Simulation summary

| Crystal | Symmetry | System | Theory | Remark | Result |
|---|---|---|---|---|---|
| a Si dangling bond (backed by three O) near the interface of nitrided SiO2 on Si0.75Ge0.25(110) strained to Si | - | 6.1 Å into the amorphous SiO2 from interface 1, total charge 0, reaction: Si• + H2O → Si-OH + H | hybrid DFT (HSE06) | one path at one site in one model; the bonds that change differ from those named; only one step of a longer route, starting from an intermediate; not checked against measurements | apparent reaction barrier measured from the isolated neutral dangling bond and gaseous H2O 0.41 eV |
| pristine (110) facet of Cu | - | ordered monolayer of the phosphonic acid C8H19O3P (R-PO(OH)2 → RPO3H* + ½ H2, R = octyl), 3.19 molecules/nm², 2 per cell | r²SCAN+rVV10 on rev-vdW-DF2 geometries | not checked against measurements; a thicker slab binds a little more weakly | per-molecule reaction energy ΔEr (from the uncoated surface and gaseous reactant, ΔEr < 0 favorable) -2.73 eV |
| Si-C bond of SiF3-CH2Cl cleaved by water in aqueous solution (a cluster model of an as-made or plasma-treated low-k film) | - | pure water, 3 explicit water molecules added, via the associative pathway | r²SCAN-D4/SMD//B3LYP-D4 | this method missed its lab check | activation free energy at 25 °C (largest rise from the reactants or any earlier minimum) 118.1 kJ mol⁻¹; log10 of the per-bond transition state theory rate in s⁻¹ at 25 °C in pure H2O -7.9 |
| MgO | Fm-3m | S on O's site, charge +3, spin 1/2, about C1 symmetry, nucleus: Mg with 5 O at 1.91 to 2.17 Å and 1 S at 2.35 Å, 2.35 Å from the atom with the most spin | r²SCAN on HSE06 geometries | this charge is never the stable one; the isotropic part lacks core polarization | ²⁵Mg Fermi contact term a_iso 1.74 MHz; axial component b of the ²⁵Mg hyperfine tensor (A∥ = A_iso + 2b) -0.47 MHz |
| wurtzite GaN | - | complex formed by Fe replacing Ga and In replacing Ga, spin magnetic moments of 4 and 5 μB in charge states +1 and 0, respectively | hybrid DFT (HSE06) | such values missed their lab check | effective mode energy in charge state +1, one-dimensional +1/0 configuration coordinate 39 meV; E_rel (q = 0, from the q = +1 geometry) 0.44 eV; electron–phonon coupling strength (Huang–Rhys factor) in charge state 0, from the geometry of charge state +1 7.8; effective mode energy in charge state 0, one-dimensional +1/0 configuration coordinate 48 meV; FWHM at 0 K of the luminescence from electron capture by a centre of charge +1 0.42 eV |
| glassy Zn2SiO4 | - | reaction Si-O + CH3OH → Si-OCH3 + H-O of one molecule with one Si-O bond, for cleavage of one typical Si–O bond of length 1.66 Å, Si center bound to 4 O, departing O bound to 2 Si and 1 Zn, angles at O of 120° and 121° to the bond | r²SCAN+rVV10 | this method missed its lab check on reaction energies; a learned potential made the glass; other bonds change too; the search is unsure in glasses with a metal; includes a lasting rearrangement of the glass | ΔGr (T = 25 °C, pi = 1 bar for every gas) 2.93 eV; ΔGr (T = 400 °C, pi = 1 bar for every gas) 3.69 eV; ΔGr (T = 900 °C, pi = 1 bar for every gas) 4.65 eV |
| glassy Y2O3 | - | reaction Y-O + H2 → Y-H + H-O of one molecule with one Y-O bond, 2.28 Å bond (low-product choice), Y attacked with 6 O neighbours, leaving O with 4 Y neighbours at 89°, 100° and 134° to the bond | r²SCAN+rVV10 | a learned potential made the glass; the attacked bond doesn't fully break | computed electronic gap of the cell at k = 0 in the transition state (TS) 4.43 eV; computed Γ–Γ gap of the periodic cell in the product configuration 4.27 eV |
| interstitial H in amorphous In-Sn-Zn oxide (In:Sn:Zn = 4:1:1) | - | 150-atom sample no. 3 | HISS | a learned potential made the glass; the activation energy is too high, to judge by measurements on In-Ga-Zn oxides | percolation threshold energy for long-range hopping above the most stable site, charge state +1 1.75 eV |
| Au | Fm-3m | Cl diffusing interstitially, p(HCl) = p(H2) = 1 bar, assuming a dilute solution and no compound formation | RPBE + harmonic transition-state theory on rescaled r²SCAN geometries and vibrations | not checked against measurements; the small cell strains the interstitial, raising its energy; the small cell strains the saddle, raising its energy; the barrier differs much at the rougher settings that chose the path | log10 permeability in atoms/(m·s) at 100 °C -40.9; log10 permeability in atoms/(m·s) at 400 °C -14.6; log10 permeability in atoms/(m·s) at 800 °C -2.3 |
| amorphous mixed oxide of indium, gallium and zinc in the atomic proportions 3:2:1 | - | O atom (bonded to 1 In and 2 Ga; 2.64 Å from the defect) at interstitial H (charge -1; as H on metal; nearest metals In at 1.8 Å, In at 1.9 Å, Ga at 2.9 Å, Ga at 3.0 Å and Ga at 3.1 Å) | DFT (r2SCAN) | such values missed their lab check; a learned potential made the glass; usually not the lowest form at this charge; includes a lasting rearrangement of the glass | ¹⁷O QCC (C_Q) 6.11 MHz; EFG asymmetry parameter η 0.82 |
| the reaction Ru(C2H5)(Cp)* → Ru(C2H5)* + (Cp)* on Ru(10-15) | - | - | harmonic transition-state theory on optB88-vdW//rev-vdW-DF2 | the same calculation in rev-vdW-DF2 missed its lab check on barriers; an adsorbate's ring lies on the surface, and has nearly left its metal | log10 of the forward rate constant in s⁻¹ at 200 °C 11.0; log10 of the forward rate constant in s⁻¹ at 300 °C 11.4; log10 of the forward rate constant in s⁻¹ at 400 °C 11.6 |
| strontium and tungsten co-doped tetragonal-phase ZrO2 (P42/nmc), at 6.25% and 6.25% of cation sites, respectively | - | unstressed, disorder represented by a single Zr28Sr2W2O64 quasirandom cell | r²SCAN+rVV10 | - | average effective coordination number of O 3.0; mean bond length at O sites 2.118 Å |
| HCHO adsorbed on ethylbenzene-precovered Mo(110) (1.7 PhEt/nm²) | - | 1.75 nm² cell, PhEt: ethylbenzene | r²SCAN+rVV10//rev-vdW-DF2 | the same calculation in rev-vdW-DF2 missed its lab check on clean surfaces; the search may have missed a lower arrangement of the layer; the clean surface's cell may differ in width | change in E_ads with respect to the pristine surface (positive = less strongly bound) 0.02 eV |
| the second transition state in the aqueous oxidation of the Si-H bond of Si-H on the dimer of a nine-atom cage cut from Si(100) and capped with H (a cluster model of silicon) by ClO⁻ | - | 3 further explicit waters, etchant at 1 mol/L, multistep oxidation; at this point: H-O forms, Si-H breaks and O-Cl breaks | B3LYP-D4/C-PCM | - | interatomic distance r(Si-H) for the bond to the departing group 1.568 Å; imag. freq. (abs. value) 422 cm^-1 |
| H/Si(111) | - | reaction GeH3SiH3(g) + H* → GeH3* + SiH4(g) (exchange with a surface group; the molecule's Ge atom gives one of its own H atoms to the leaving group, and takes the surface's) at a surface Si atom, simulation cell of area 1.15 nm² | r²SCAN+rVV10 | - | difference in surface-normal dipole per cell, reacted surface without any gaseous product minus the step's starting surface (positive towards the vacuum) -0.01 e Å |
| amorphous Ga-Zn oxide (Ga:Zn = 1:1) | - | Zn atom (bonded to 4 O and 1 H; to 4 O without the defect; 2.11 Å from the defect) at interstitial H (charge -1; as H on metal; nearest metals Ga at 1.5 Å, Zn at 2.1 Å, Ga at 2.7 Å, Zn at 2.9 Å and Ga at 3.1 Å) | DFT (r2SCAN) | not checked against measurements; a learned potential made the glass; usually not the lowest form at this charge; includes a lasting rearrangement of the glass; without the cell's charged background, about 0.2 eV higher per unit of positive charge; with the core hole its sign may differ | initial-state Zn 1s core-level shift (CLS) from the mean Zn binding energy in the defect-free film 0.13 eV; initial-state ΔBE(Zn 1s) vs. the same atom without the defect 0.20 eV |
| adsorbed AlH(CH3)2 on Al-terminated NiAl(100) | - | - | r²SCAN+rVV10//rev-vdW-DF2 | the same calculation in rev-vdW-DF2 missed its lab check; some starts fell apart, so it may be short-lived | chemisorption or physisorption energy (negative if bound) -2.44 eV; E_form (ref. Al(s), CH4(g), H2(g)) -0.48 eV |
| Cl_O in amorphous In-Zn oxide (In:Zn = 5:1) | - | - | hybrid DFT (HSE06) | a learned potential made the glass; not checked against measurements; the sites that gave a value needn't be typical; some of the neutral vacancies are shallow in r2SCAN, and may ionise in a larger cell | standard deviation over sites of the Fermi level, counted upwards from the conduction band minimum, at which the ion takes two electrons and parts into a neutral O vacancy and a distant ion (charge +1) 0.51 eV |
| monoclinic ZrO2 | - | complex formed by C replacing O and Mg replacing Zr, charge +1, spin 1/2, on the O site with 3 Zr at a mean 2.09 Å, about C1 symmetry, nucleus: Zr with 6 O at 2.02 to 2.33 Å and 1 C at 2.36 Å, 2.36 Å from the atom with the most spin | hybrid DFT (HSE06) | this charge is never the stable one | f-orbital spin population in the atom's PAW sphere 0.001 electrons |
| alpha-AlF3 | R-3c | Ca on Al's site, with the pure elements as reservoirs | rev-vdW-DF2 with HSE06 band edges | not converged with the cell's size; not checked against measurements | midgap formation energy 1.60 eV; favoured charge state with the Fermi energy at the middle of the band gap -1 e |
| α-cristobalite SiO2(101) with 4.9 single Si-OH groups per nm² | - | reaction O-SiH2(NHtBu)* + OH → O-SiH(NHtBu)(OH)* + H (ligand's substitution by a radical; following O-H* + SiH2(NHtBu)2 → O-SiH2(NHtBu)* + tBuNH2; the grafted Si is bonded to one O of the surface), surface supercell of 1.63 nm² | r²SCAN+rVV10 | not checked against measurements; other bonds change too | reaction energy ΔE, separated reactants → separated products 0.04 eV |
| gaseous SiCl(OSiH3) | - | name: chloro(siloxo)silicon | binary-encounter-Bethe (BEB) theory on G0W0 levels//ωB97X-D3(BJ) | not checked against measurements | electron-impact ionization rate constant (Maxwellian EEDF, Te = 2 eV) 2.8e-16 m³/s; electron-impact ionization rate constant (Maxwellian EEDF, Te = 3 eV) 2.5e-15 m³/s; electron-impact ionization rate constant (Maxwellian EEDF, Te = 5 eV) 1.7e-14 m³/s; electron-impact ionization rate constant (Maxwellian EEDF, Te = 10 eV) 8.9e-14 m³/s |
| monoclinic HfO2 | - | complex formed by S replacing O and Ti replacing Hf, charge state 0, at the O site coordinated by 4 Hf at 2.14–2.25 Å | DFT (r2SCAN) | such values missed their lab check | ΔEB(O 1s) w.r.t. perfect bulk (initial-state approx., 1 atom, 3.3 Å from defect center) -0.01 eV; ΔEB(O 1s) w.r.t. perfect bulk (initial-state approx., 1 atom, 3.5 Å from defect center) -0.02 eV; initial-state O 1s core-level binding-energy shift relative to the perfect crystal, averaged over 2 atoms 3.7 Å from the defect center -0.10 eV; ΔEB(O 1s) w.r.t. perfect bulk (initial-state approx., 1 atom, 3.9 Å from defect center) -0.02 eV |
| wurtzite ZnO | P63mc | complex formed by Cu replacing Zn and In replacing Zn, charge +1, spin 1/2, about C1 symmetry, nucleus: Zn with 4 O at 1.94 to 2.00 Å, 3.34 Å from the atom with the most spin | DD-PBE0 on HSE06 geometries | the isotropic part lacks core polarization | ⁶⁷Zn isotropic hyperfine interaction A_iso -1.85 MHz; Zn-67 anisotropic HFCC A_dip (A∥ = A_iso + 2A_dip) 0.18 MHz |